Computed values

crystal; symmetry; case; functional; remark; result
low quartz (SiO2); -; chromium interstitial; DD-RSH-CAM; "a lower state may be missing; the carriers may be the host's own; a charge may not be stable; this method missed its lab check"; most positive stable charge state 4 e
orthorhombic GeSe; -; tantalum on the germanium site; DD-RSH-CAM; "a charge may not be stable; a further charge may be stable"; "most positive stable charge state 3 e; lower limit of the stable charge states -2 e"
zinc-blende InP; F-43m; Sb on In's site; r2SCAN+rVV10 with HSE06 band edges; -; "most positive stable charge state 2 e; lower limit of the stable charge states 0.00 e"
InAl7N8; Cm, #8; silver interstitial, an ordered alloy; DD-RSH-CAM; "a lower state may be missing; a further charge may be stable; this method missed its lab check"; "most positive stable charge state 2 e; lower limit of the stable charge states -1 e"
In3AlAs4; P-43m; interstitial N, an ordered alloy; DD-RSH-CAM; "a lower state may be missing; this method missed its lab check"; "most positive stable charge state 1 e; lower limit of the stable charge states -1 e"
rock-salt MgO; -; gold interstitial; DFT-HSE06; "a further charge may be stable; a lower state may be missing; this method missed its lab check"; "most positive stable charge state 3 e; lower limit of the stable charge states -1 e"
3C-SiC; F-43m, #216; rhodium on the silicon site; r2SCAN with HSE06 band edges; a further charge may be stable; "most positive stable charge state 1 e; lower limit of the stable charge states 0.00 e"
zinc-blende CdS; F-43m; interstitial Zn; r2SCAN with HSE06 band edges; "a further charge may be stable; a lower state may be missing"; "most positive stable charge state 2 e; lower limit of the stable charge states 0.00 e"
zinc-blende GaP; F-43m; Co on Ga's site; DD-RSH-CAM; this method missed its lab check; "most positive stable charge state 0.00 e; lower limit of the stable charge states -1 e"
cubic BAs; F-43m, #216; tungsten interstitial; DFT-HSE06; "a lower state may be missing; a charge may not be stable; this method missed its lab check"; most positive stable charge state 2 e
2H-WS2; -; manganese interstitial; DD-RSH-CAM; "a lower state may be missing; a further charge may be stable; this method missed its lab check"; "most positive stable charge state 2 e; lower limit of the stable charge states 0.00 e"
tetragonal BaTiO3; -; silicon on the oxygen site, on the 1b site with 2 Ti neighbours at a mean 2.05 Å; r2SCAN with HSE06 band edges; "the perfect host is probably unstable at 0 K; a further charge may be stable"; "most positive stable charge state 4 e; lower limit of the stable charge states 0.00 e"
HfZrO4; P21, #4; phosphorus on the zirconium site, an ordered alloy; DFT-HSE06; this method missed its lab check; "most positive stable charge state 1 e; lower limit of the stable charge states -1 e"
monoclinic As2Se3; -; magnesium on the arsenic site, on the 4e site with 3 Se neighbours at a mean 2.42 Å; DD-RSH-CAM; "a charge may not be stable; this method missed its lab check"; most positive stable charge state 3 e
zinc-blende AlP; -; fluorine interstitial; DFT-HSE06; "a lower state may be missing; this method missed its lab check"; "most positive stable charge state 1 e; lower limit of the stable charge states -1 e"
wurtzite AlN; P63mc; Gd on Al's site; DFT-HSE06; -; "most positive stable charge state 1 e; lower limit of the stable charge states 0.00 e"